First-principles data

r2SCAN gives Ca₂ZnGa₇ [No. 115] a density of states within about 0.4 eV of the Fermi level of 0.213 states/eV per atom.
r2SCAN predicts that a Cd(W) center in D019 WCo₃ (1 of 6 replaced) has a density of states within about 0.4 eV of the Fermi level of 0.765 states/eV per atom, a spin polarisation near the Fermi level of -36.41 %, a net spin moment of the cell of 9.871 μB and a largest spin moment on one atom of 0.831 μB.
TM gives Pb substituting for Al in Cu4Al [P213] (25% Pb) a density of states within about 0.4 eV of the Fermi level of 0.243 states/eV per atom.
PBEsol gives CuAl₂O₄ [No. 70] a density of states within about 0.4 eV of the Fermi level of 0.485 states/eV per atom, a spin polarisation near the Fermi level of -70.14 % and a largest spin moment on one atom of 0.632 μB.
EV93 gives a V(Ge) (q = 0) center (site 1 of 3) in Ti₃Nb₃Ge₄ [No. 38] (40 atoms/cell) a density of states within about 0.4 eV of the Fermi level of 0.535 states/eV per atom.
LDA gives a Sb(Ru) center in orthorhombic RuB₂ (1 of 8 replaced) a density of states within about 0.4 eV of the Fermi level of 0.328 states/eV per atom.
HISS predicts that Ge substituting for Sn in A15 Nb3Sn [Pm-3n] (1 in 8) has a density of states within about 0.4 eV of the Fermi level of 0.859 states/eV per atom.
PBEsol+U gives a Gd(W) center in W [No. 229] (1 of 32 replaced) (remark: doubtful) a density of states within about 0.4 eV of the Fermi level of 0.432 states/eV per atom.
PBEsol gives Mn₂TiSe₄ [No. 1] a density of states within about 0.4 eV of the Fermi level of 0.615 states/eV per atom, a spin polarisation near the Fermi level of -19.31 % and a largest spin moment on one atom of 3.584 μB.
HSE06 predicts that a Lu(Sc) center in ScRuGa₅ [No. 123] (1 of 4 replaced) has a density of states within about 0.4 eV of the Fermi level of 0.300 states/eV per atom.
PBEsol predicts that Ti₄CrCN₄ [No. 160] has a density of states within about 0.4 eV of the Fermi level of 0.397 states/eV per atom, a spin polarisation near the Fermi level of 5.80 % and a largest spin moment on one atom of 1.997 μB.
SCAN gives YAl [Pm-3m] (remark: doubtful) a density of states within about 0.4 eV of the Fermi level of 0.366 states/eV per atom.
r2SCAN predicts that Au₅Sn [No. 155] has a density of states within about 0.4 eV of the Fermi level of 0.270 states/eV per atom.
PBEsol gives a Sn(Co) center in TaCo₂ [No. 227] (1 of 16 replaced) a density of states within about 0.4 eV of the Fermi level of 1.336 states/eV per atom, a net spin moment of the cell of 0.000 μB and a largest spin moment on one atom of 0.000 μB.
r2SCAN gives Co8Ga7Ni [Fd-3m] (far pair) a density of states within about 0.4 eV of the Fermi level of 0.555 states/eV per atom, a spin polarisation near the Fermi level of 7.37 % and a largest spin moment on one atom of 1.014 μB.
PBEsol predicts that the (112̄0) facet of ScTe [No. 194] (10.2 Å thick layer) has a density of states within about 0.4 eV of the Fermi level of 0.838 states/eV per atom.
r2SCAN gives WRuCu2 [P4/mmm] a density of states within about 0.4 eV of the Fermi level of 0.665 states/eV per atom, a shear modulus (Hill average) of 74.42 GPa, a Young's modulus (Hill average) of 202.4 GPa, an elastic constant C11 of 329.2 GPa, an elastic constant C12 of 259.8 GPa and an elastic constant C13 of 191.1 GPa.
r²SCAN+D4 predicts that a V(Ba) (q = 0) center in BaCuBiAs [No. 129] (32 atoms/cell) has a density of states within about 0.4 eV of the Fermi level of 0.536 states/eV per atom.
SOGGA predicts that C substituting for Ge in HfTi9Ge6 [P312] (1 in 12) has a density of states within about 0.4 eV of the Fermi level of 0.758 states/eV per atom.
r2SCAN predicts that Sr substituting for Y in YRuAl11 [C2/m] (1 in 4) has a density of states within about 0.4 eV of the Fermi level of 0.376 states/eV per atom.
LAK predicts that a Nb(Ta) (q = 0) center (site 1 of 2) in TiTa₂NbC₄ [No. 160] (32 atoms/cell) has a density of states within about 0.4 eV of the Fermi level of 0.302 states/eV per atom.
HSE06 gives TiCu₃Zn₄ [No. 123] a density of states within about 0.4 eV of the Fermi level of 0.389 states/eV per atom.
HISS predicts that an As(Ni) center in L10 NiPt (25% As doping) (remark: doubtful: the run may have ended in a false, metastable or unconverged electronic or spin state) has a density of states within about 0.4 eV of the Fermi level of 0.270 states/eV per atom, a spin polarisation near the Fermi level of -9.22 %, a net spin moment of the cell of 3.533 μB and a largest spin moment on one atom of 1.437 μB.
r2SCAN predicts that an Au(Pb) center in PbO₂ [No. 62] (1 of 8 replaced) has a density of states within about 0.4 eV of the Fermi level of 0.154 states/eV per atom.
r²SCAN+SOC gives W substituting for Nb (5-fold site) in Ba2Nb5O9 [P4/mmm] (1 in 10) (remark: doubtful) a density of states within about 0.4 eV of the Fermi level of 0.203 states/eV per atom.
r2SCAN predicts that PtNi₅Ga₂ [No. 139] has a density of states within about 0.4 eV of the Fermi level of 0.626 states/eV per atom, a spin polarisation near the Fermi level of -52.74 % and a largest spin moment on one atom of 0.471 μB.
EV93 gives NbRh [No. 123] a density of states within about 0.4 eV of the Fermi level of 0.888 states/eV per atom.
r2SCAN predicts that a V(Mg) (q = 0) center (site 1 of 3) in Mg₅Rh₆Bi [No. 12] (36 atoms/cell) has a density of states within about 0.4 eV of the Fermi level of 0.433 states/eV per atom.
PBEsol predicts that a Mn(Fe) center in Fe₄Co₅ [No. 139] (1 of 12 replaced) has a density of states within about 0.4 eV of the Fermi level of 0.932 states/eV per atom, a spin polarisation near the Fermi level of -53.99 %, a net spin moment of the cell of 57.6 μB and a largest spin moment on one atom of 2.798 μB.
vdW-DF2 gives Pd₃Se₄ [No. 2] a density of states within about 0.4 eV of the Fermi level of 0.489 states/eV per atom.
HSE06 predicts that a Sc(Hf) (q = 0) center in Sc₂Hf₂N₃ [No. 2] (28 atoms/cell) has a density of states within about 0.4 eV of the Fermi level of 0.252 states/eV per atom.
vdW-DF-cx gives ordered Zr₄Zn₀.₅Cd₁.₅O [No. 1] a density of states within about 0.4 eV of the Fermi level of 0.824 states/eV per atom.